Calculated properties

At the revPBE level, rock-salt ZrC [Fm-3m] shows an energy of formation of -0.92 eV/atom. Experimentally, ZrC (Fm-3m) has a formation enthalpy of -47 kcal/mol (single crystal, 298.15 K). At the EAM (force field) level, CoAg2Cu [Ama2] (-1% uniaxial strain along [010]) shows an energy relative to the unstrained cell of 0.488 meV/atom and a uniaxial stress, positive in tension of -1.073 GPa.